Calculated properties

Calculations on a scandium–boron defect pair (ScAl–BAl) in wurtzite aluminium nitride (charge state +1, total spin 1/2, point group approx. Cs) with DD-PBE0 on HSE06 geometries yield a sum of Al atomic spin populations of 0.01 electrons, a sum of B atomic spin populations of 0.00 electrons, a sum of N atomic spin populations of 0.99 electrons and a sum of Sc atomic spin populations of 0.00 electrons.
Calculations on Tc on Al's site in alpha-Al2O3 [R-3c] (charge -1, spin 1/2, about C3 symmetry) with hybrid DFT (HSE06) yield a sum of Al atomic spin populations of 0.02 electrons, a sum of O atomic spin populations of 0.16 electrons and a sum of Tc atomic spin populations of 0.82 electrons.